Simulation summary

formula, case, method, remark, result
Ruddlesden-Popper phase Sr5Ti4O13, "(001) film at -1% biaxial strain, space group Ccce, the ideal Ruddlesden-Popper cell's axes a ≤ b, single domain at 0 K and fixed strain", GGA-PBEsol, the same calculation in r2SCAN+rVV10 missed its lab check, mean static permittivity 159; static permittivity normal to the film 61.9; static permittivity along a 208; static permittivity along b 208; static permittivity along c 61.9
am-HfO2 with a surface OH concentration of 6.7 per nm², "Si atom (in Cl5Si2; bonded to 2 Cl and Si, and to O of the surface) of reacted Si2Cl6 (split into Cl5Si2 (on O) and Cl (with no bond to the surface)), at a coverage of 0.84/nm²", HSE06 ΔSCF on r2SCAN+rVV10 geometries, "not checked against measurements; one small patch, and a learned potential made the glass; other products may be lower", core-level Si 2p3/2 binding-energy shift (relative to Si bonded to 3 Cl and Si in gaseous Si2Cl6) -2.30 eV